r2SCAN gives tetragonal Ba2O6PbTi (space group No. 99) a vertical energy gap from the conduction band edge to the next band up of 2.57 eV, a minimum splitting between the top two valence bands near the VBM of 0.20 eV, a smallest principal effective mass of holes of 1.05 m0, an energy separation between the VBM and the opposite-spin valence band edge of 0.00 eV and a vertical energy spacing from the valence band edge to the next band below of 0.29 eV.